Computed values

r²SCAN run on a-InZnO (In:Zn = 2:1), O atom (bonded to 2 In and 1 Zn; 3.21 Å from the defect) at an O vacancy (charge +2; the missing O was bonded to 2 In and 1 Zn; nearest metals In at 2.4 Å, Zn at 2.6 Å, In at 2.8 Å, In at 3.0 Å and In at 3.1 Å) (remark: such values missed their lab check; a learned potential made the glass) finished: ¹⁷O C_Q = 4.35 MHz, electric field gradient asymmetry parameter = 0.36
LAK on r²SCAN geometries run on amorphous indium gallium zinc oxide with an atomic ratio of In:Ga:Zn = 5:1:6, O atom (bonded to 2 In and 1 Zn; 2.92 Å from the defect) at an O vacancy (charge +2; the missing O was bonded to 2 In and 1 Ga; nearest metals Ga at 1.8 Å, In at 2.4 Å, In at 2.6 Å, Zn at 3.2 Å and In at 3.5 Å) (remark: such values missed their lab check; a learned potential made the glass) finished: ¹⁷O C_Q = 3.81 MHz
LAK on r²SCAN geometries run on amorphous indium gallium zinc oxide with an atomic ratio of In:Ga:Zn = 2:1:2, O atom (bonded to 1 In, 1 Ga and 1 Zn; to 2 In, 1 Ga and 1 Zn without the defect; 2.66 Å from the defect) at interstitial H (charge +1; as a hydroxyl; nearest metals Zn at 2.4 Å, Zn at 2.5 Å, Zn at 2.5 Å, In at 2.6 Å and In at 3.0 Å) (remark: such values missed their lab check; a learned potential made the glass; includes a lasting rearrangement of the glass) finished: ¹⁷O C_Q = 4.28 MHz
HSE06 on r²SCAN geometries run on amorphous indium gallium zinc oxide with an atomic ratio of In:Ga:Zn = 10:1:1, O atom (bonded to 3 In and 1 Zn; 3.30 Å from the defect) at interstitial H (charge +1; as a hydroxyl; nearest metals Zn at 2.5 Å, In at 2.7 Å, In at 2.8 Å, In at 2.8 Å and In at 3.4 Å) (remark: such values missed their lab check; a learned potential made the glass) finished: ¹⁷O C_Q = 2.49 MHz